At the DFT-LDA level, a Sb atom occupying a S lattice site (SbS) (next to 4 Zn) in Mg3Zn4S2Se5 (R3m) (sublattice concentration 1/6) shows a calculated max. energy gap near EF of 0.867 eV and a calculated HOMO-LUMO gap of 0.000 eV.